Calculated properties

## 4H-silicon carbide, pair made of the C vacancy and a Sc-for-Si substitution, 4H polytype, charge 0, spin 1/2, on the hexagonal site of C and the quasi-cubic site of Si, about Cs symmetry, nucleus: Si with 4 C at 1.88 to 1.89 Å, 6.28 Å from the atom with the most spin, mean of 2 alike
r2SCAN on HSE06 geometries results
remark: the isotropic part lacks core polarization
isotropic ²⁹Si hyperfine coupling a: -15.4 MHz
axial ²⁹Si hyperfine coupling b (A∥ = a + 2b): -1.27 MHz